DFT results

[r2SCAN+rVV10] t-ZrO2 (110) slab in vacuum (P42/nmc, 4 cation layers), indexed with a = 3.6 Å, b = 3.6 Å, c = 5.2 Å, coverage of 2 H2O per 26 Å² on each surface (remark: not checked against measurements): interlayer spacing between cation layers 1 and 2 (numbered from the surface, averaged over both faces) = 2.542 angstrom, interlayer spacing between cation layers 2 and 3 (numbered from the surface, averaged over both faces) = 2.536 angstrom
[r2SCAN+rVV10] a free-standing (111) film of 5 cation layers cut from monoclinic (P21/c) Hf0.5Zr0.5O2, Hf and Zr in alternate planes, with 4 HF taken up on each face per 49 Å² cell (remark: not checked against measurements; sensitive to the arrangement of H): d_1,2 (cation layers numbered from the higher-E_vac surface) = 2.829 angstrom, d_2,3 (cation layers numbered from the higher-E_vac surface) = 2.833 angstrom, d_3,4 (cation layers numbered from the higher-E_vac surface) = 2.832 angstrom, d_4,5 (cation layers numbered from the higher-E_vac surface) = 2.833 angstrom
[r2SCAN+rVV10] a free-standing (001) film of 6 cation layers cut from monoclinic (P21/c) HfO2, with 2 NH3 taken up on each face per 26 Å² cell (remark: not checked against measurements): interlayer spacing between cation layers 1 and 2 (numbered from the surface, averaged over both faces) = 2.604 angstrom, interlayer spacing between cation layers 2 and 3 (numbered from the surface, averaged over both faces) = 2.588 angstrom, interlayer spacing between cation layers 3 and 4 (numbered from the surface, averaged over both faces) = 2.592 angstrom